| formula | symmetry | case | method | density of states within about 0.2 eV of the Fermi energy [states/eV per atom] |
|---|---|---|---|---|
| HfWSi | Pnma | (100) surface, 13.8 Å film | mBEEF | 0.490 |
| Mg2Ir3Sb | - | (10-10) film, about 8 Å thick (on the ordered crystal's own axes), with Zn for the outermost Mg | LDA | 0.635 |